Crystal	Space group	Case	Method	Remark	Result
Mg2CuIn	Cmmm	-	r2SCAN+rVV10	-	calculated band gap 0.00 eV
CoNi2Ga3	P4/mmm	-	SevenNet-0 (machine-learned potential)	-	elastic constant C44 60.99 GPa; Poisson's ratio (Hill average) 0.411; longitudinal speed of sound in a polycrystal 4.752 km/s; transverse speed of sound in a polycrystal 1.843 km/s; elastic Debye temperature 270.2 K
Zn₂SeTe	I4̄2d, No. 122	-	PET-OMat-S (machine-learned potential)	-	elastic constant C44 32.83 GPa; Poisson's ratio (Hill average) 0.289; longitudinal speed of sound in a polycrystal 3.874 km/s; transverse speed of sound in a polycrystal 2.111 km/s; elastic Debye temperature 235.3 K
Sn₂Ca	P3̄m1, No. 164	+4.5% [112̄0] uniaxial strain	optPBE-vdW	without LO-TO splitting	top optical phonon 152 cm⁻¹
PtCs₂Cl₂Br₂	Pmm2, No. 25	-	PET-OMAD-S (machine-learned potential)	-	lowest optical phonon at the zone centre (negative if imaginary) 49.83 cm⁻¹
Ga₄In₃P₇	R3m, No. 160	-	DFT (r2SCAN)	-	energy of formation -0.42 eV per atom
GaZn₂PN₄	I4̄, No. 82	-	DFT-PBEsol	-	hole mass (harmonic mean over directions) 0.999 m_e; shear modulus (Hill average) 104.5 GPa; Young's modulus (Hill average) 266.1 GPa; elastic constant C11 287.0 GPa; elastic constant C12 140.8 GPa
Ga₂SrS₄	I422, No. 97	-	DFT-PBEsol	-	volume 22.9 Å³ per atom